DFT results

The O vacancy neighboring the O vacancy in wurtzite zinc(II) oxide (charge +1, spin 1/2, about C1 symmetry, nucleus: O with 4 Zn at 1.95 to 1.99 Å, 1.95 Å from the atom with the most spin) was studied in HSE06 (remark: this charge is never the stable one), where its isotropic ¹⁷O hyperfine coupling a equals -16.3 MHz, its axial ¹⁷O hyperfine coupling b (A∥ = a + 2b) equals -3.79 MHz, its quadrupole coupling eQVzz/h of ¹⁷O equals -0.80 MHz, its field-gradient asymmetry η equals 0.37, its net spin on the atom (in its Voronoi cell) equals 0.024 electrons and its net s spin on the atom (in its PAW sphere) equals 0.002 electrons.
Substitutional Al on the Hf site in monoclinic hafnia in P2_1/c, No. 14 (charge 0, spin 1/2, about C1 symmetry, nucleus: O with 1 Al at 1.85 Å and 2 Hf at 2.03 to 2.13 Å, 2.65 Å from the atom with the most spin) was studied in PBEsol on HSE06 geometries (remark: a lower, rearranged state exists), where its isotropic ¹⁷O hyperfine coupling a equals -6.58 MHz, its axial ¹⁷O hyperfine coupling b (A∥ = a + 2b) equals -12.5 MHz, its quadrupole coupling eQVzz/h of ¹⁷O equals -0.86 MHz and its net spin on the atom (in its Voronoi cell) equals 0.080 electrons.
The Ti vacancy in anatase titania in I4_1/amd, No. 141 (charge 0, spin 1, about C1 symmetry, nucleus: O with 2 Ti at 1.80 to 1.82 Å, 3.25 Å from the atom with the most spin) was studied in PBEsol on HSE06 geometries (remark: the state is in doubt), where its isotropic ¹⁷O hyperfine coupling a equals -4.95 MHz, its axial ¹⁷O hyperfine coupling b (A∥ = a + 2b) equals -1.86 MHz, its quadrupole coupling eQVzz/h of ¹⁷O equals -0.97 MHz and its net spin on the atom (in its Voronoi cell) equals 0.022 electrons.
Within HSE06, Al on Si's site in alpha-quartz SiO2 in P3221 (charge 0, spin 1/2, about C1 symmetry, nucleus: O with 1 Si at 1.59 Å and 1 Al at 1.69 Å, 2.76 Å from the atom with the most spin) (remark: HSE06, which gave the structure, may spread the hole too far) is found to have an isotropic ¹⁷O hyperfine coupling a of -3.02 MHz, an axial ¹⁷O hyperfine coupling b (A∥ = a + 2b) of -9.13 MHz, a quadrupole coupling eQVzz/h of ¹⁷O of -3.44 MHz, a field-gradient asymmetry η of 0.56, a net spin on the atom (in its Voronoi cell) of 0.052 electrons and a net s spin on the atom (in its PAW sphere) of 0.001 electrons.
Substitutional Ag on the Ga site in IGZO in P2/m, No. 10 (Ga and Zn ordered in rows, charge -1, spin 1/2, about Cs symmetry, nucleus: O with 1 Ga at 1.90 Å, 2 Zn at 2.02 Å and 1 Ag at 2.15 Å, 2.15 Å from the atom with the most spin) was studied in HSE06, where its isotropic ¹⁷O hyperfine coupling a equals -55.5 MHz, its axial ¹⁷O hyperfine coupling b (A∥ = a + 2b) equals -28.7 MHz, its net spin on the atom (in its Voronoi cell) equals 0.169 electrons, its net s spin on the atom (in its PAW sphere) equals 0.008 electrons and its net p spin on the atom (in its PAW sphere) equals 0.146 electrons.
Substitutional Fe on the Zr site in m-zirconium dioxide (charge 0, spin 2, about C1 symmetry, nucleus: O with 1 Fe at 2.02 Å and 3 Zr at 2.19 to 2.54 Å, 2.02 Å from the atom with the most spin) was studied in HSE06 (remark: the ground state is unsure), where its isotropic ¹⁷O hyperfine coupling a equals -4.87 MHz, its axial ¹⁷O hyperfine coupling b (A∥ = a + 2b) equals 1.78 MHz, its quadrupole coupling eQVzz/h of ¹⁷O equals -4.32 MHz, its field-gradient asymmetry η equals 0.16, its net spin on the atom (in its Voronoi cell) equals 0.008 electrons and its net s spin on the atom (in its PAW sphere) equals 0.002 electrons.
Within r2SCAN on HSE06 geometries, C on Al's site next to interstitial O in α-Al2O3 in R-3c (charge 0, spin 1/2, about C1 symmetry, nucleus: O with 3 Al at 1.82 to 1.88 Å and 1 O at 1.84 Å, with the most spin) (remark: this charge is never the stable one; in a test radical the isotropic part was over 25% off the all-electron value) is found to have an isotropic ¹⁷O hyperfine coupling a of -125 MHz and an axial ¹⁷O hyperfine coupling b (A∥ = a + 2b) of -96.8 MHz.
Within r2SCAN on HSE06 geometries, interstitial N in beta-Ga2O3 in C2/m (charge +2, spin 1/2, about C1 symmetry, nucleus: O with 1 N at 1.35 Å and 2 Ga at 2.00 to 2.21 Å, 1.35 Å from the atom with the most spin) (remark: in a test radical the isotropic part was over 25% off the all-electron value) is found to have an isotropic ¹⁷O hyperfine coupling a of -28.7 MHz and an axial ¹⁷O hyperfine coupling b (A∥ = a + 2b) of -26.1 MHz.
Within r2SCAN on HSE06 geometries, F on O's site next to a vacancy of Si in Si2N2O in Cmc21 (charge -2, spin 1/2, about C1 symmetry, nucleus: O with 2 Si at 1.61 to 1.63 Å, 2.78 Å from the atom with the most spin) (remark: in a test radical the isotropic part was over 25% off the all-electron value) is found to have an isotropic ¹⁷O hyperfine coupling a of 3.61 MHz and an axial ¹⁷O hyperfine coupling b (A∥ = a + 2b) of 0.19 MHz.
Within r2SCAN on HSE06 geometries, the Ti vacancy in antiferrodistortive STO (charge -1, spin 1/2, about C1 symmetry, nucleus: O with 2 Ti at 1.86 to 2.06 Å and 3 Sr at 2.70 to 2.84 Å, 2.9 Å from the atom with the most spin) (remark: this charge is never the stable one; the state is in doubt; some of the distortion may be the host's own; in a test radical the isotropic part was over 25% off the all-electron value) is found to have an isotropic ¹⁷O hyperfine coupling a of -6.48 MHz and an axial ¹⁷O hyperfine coupling b (A∥ = a + 2b) of -3.88 MHz.
Substitutional Mg on the Sn site in cassiterite (stannic oxide) (charge 0, spin 1, about C2v symmetry, nucleus: O with 2 Sn at 2.15 to 2.18 Å and 1 Mg at 2.22 Å, with the most spin, mean of 2 alike) was studied in PBEsol on HSE06 geometries (remark: not a gapped ground state in this method), where its isotropic ¹⁷O hyperfine coupling a equals -10.4 MHz, its axial ¹⁷O hyperfine coupling b (A∥ = a + 2b) equals -42.0 MHz, its quadrupole coupling eQVzz/h of ¹⁷O equals -6.57 MHz and its net spin on the atom (in its Voronoi cell) equals 0.588 electrons.
A C vacancy neighboring an O substitutional in cubic diamond (carbon) (charge 0, spin 1, about C3v symmetry, nucleus: O with 3 C at 1.53 Å, part of the defect, 2.73 Å from the atom with the most spin) was studied in PBEsol on HSE06 geometries, where its isotropic ¹⁷O hyperfine coupling a equals 13.6 MHz, its axial ¹⁷O hyperfine coupling b (A∥ = a + 2b) equals -0.31 MHz, its quadrupole coupling eQVzz/h of ¹⁷O equals 12.7 MHz and its net spin on the atom (in its Voronoi cell) equals 0.014 electrons.